Compound; Symmetry; Method; Result
GdHBrCl; P-3m1; r2SCAN+rVV10; "theoretical E_g (monolayer) 3.71 eV; theoretical minimum direct band gap of the monolayer 3.72 eV"
Ta2CrF12; P-1; HSE06; theoretical E_g (monolayer) 3.66 eV